Computed values

At the HSE06 hybrid DFT level, RbLiSnO2 (C2/m) shows a computed E_gap of 2.86 eV.
According to HSEsol, CaCd23Be6Se30 (P1) has a computed E_gap with SO coupling of 1.83 eV, a density ρ of 5.52 g cm⁻³ and a decomposition energy (negative if stable) of 33 meV per atom.